Simulation summary

a-InGaZnO4 cooled at a rate of 3 × 10¹² K/s, O atom (neighbours Zn at 1.89 Å (which has 4 O), In at 2.04 Å (6 O), In at 2.04 Å (5 O)), pristine, quenched model 1, 1 eV broadening, energies calibrated against the measured ZnO peak
functional: r²SCAN with a full core hole
remark: such values missed their lab check; a learned potential made the glass
oxygen K-edge XAS onset (0.25 Mb cross-section threshold): 531.66 eV
centroid energy of the O K-edge absorption spectrum between 528 and 548 eV: 538.46 eV
X-ray absorption peak energy Ep (O K edge, 1st of 4 peaks): 533.5 eV
O K-edge XAS peak position (peak 2 of 4): 536.8 eV
O K-edge absorption peak energy (3rd of 4 peaks): 539.3 eV
O K-edge NEXAFS peak position (4th of 4): 544.8 eV